First-principles data

| Formula | Symmetry | Theory | Result |
|---|---|---|---|
| YHfSi | P4/nmm | r²SCAN | ΔE_f -0.7 eV atom⁻¹ |
| orthorhombic SrSe₃ | No. 41 | r²SCAN+rVV10 | valence-band separation E_v1 − E_v2 0.91 eV |
| tetragonal Mg₂Ru₂P | No. 127 | r²SCAN | average volume per atom 16 A^3/atom |
| FrRbTiSe3 | C2/m | r²SCAN+rVV10 | principal EFG component V_zz at the Fr site 6.66 ×10²¹ V/m²; EFG asymmetry parameter η at the Fr site 0.61; principal EFG component V_zz at the Rb site -2.15 ×10²¹ V/m²; EFG asymmetry parameter η at the Rb site 0.32; size of the Rb NMR quadrupolar coupling C_Q 6.96 MHz; highest Rb NQR frequency 3.54 MHz |
| monoclinic Sn₂S₃ (ditin trisulfide) | No. 11 | r²SCAN+rVV10 | electron effective mass m* (in-plane) 0.43 m₀; density of states effective mass for electrons 0.85 m₀; effective density of states at the conduction band edge at room temperature 2e+19 cm⁻³; energy distance from the lowest conduction band to the next 0.00 eV; m_h 0.36 m₀; in-plane m_h* 0.41 m₀ |
| monoclinic Mn₃P₄ | No. 12 | r²SCAN | C11 288 GPa; C12 33.3 GPa; C13 33.8 GPa; C22 133 GPa; C23 48.0 GPa; C33 227 GPa |
| monoclinic C₄H₈AgNO₃S₂ | No. 14 | r²SCAN+rVV10 | valence-band separation E_v1 − E_v2 0.00 eV |
| orthorhombic Ca₂InSn₅ | No. 55 | r²SCAN | principal EFG component V_zz at the Ca site 0.14 ×10²¹ V/m²; EFG asymmetry parameter η at the Ca site 0.75; size of the Ca NMR quadrupolar coupling C_Q 0.135 MHz; highest Ca NQR frequency 0.027 MHz; principal EFG component V_zz at the In site 4.56 ×10²¹ V/m²; EFG asymmetry parameter η at the In site 0.01 |